- zinc silicate-III: r²SCAN formation energy -2.25 eV per atom; vs experiment: Zn2SiO4 (R-3): formation enthalpy -1636.7 kJ/mol (298 K)
- Co6Fe3GeMn2 in Immm, no. 71: r²SCAN formation energy -0.23 eV per atom
- NaPrTe2 in Fd-3m, no. 227: HSE06 (remark: 4f levels left out) computed least direct gap 1.63 eV, computed band gap with spin-orbit coupling 1.34 eV
- Pd12Sn3Ta in P4/mmm, no. 123: r²SCAN magnetic moment 0.00 μB per atom
- Y2MoO6 in C2/c: r²SCAN formation energy -3.21 eV per atom
- Nb2Ni3Si in P63/mmc, no. 194: r²SCAN shear modulus 119 GPa, Young's modulus 304 GPa
- Hf2Ag in I4/mcm, (112) surface: r²SCAN+rVV10 surface energy 1.79 J/m²
- Ge3InSr2 in Pnma, no. 62: r²SCAN computed band gap 0.00 eV